According to r²SCAN, Hf₃SnO₈ [Pmmm] has a formation energy of -3.3 eV atom⁻¹. According to r²SCAN, NiCo₃Sn₆Te₆ [R3̄] has a formation energy of -0.2 eV atom⁻¹.